Cd5Zn2Se2Te5 [#160], uniaxial strain ∥ [0001]: +1.6% / HSE06 hybrid DFT / calculated min. direct gap 0.982 eV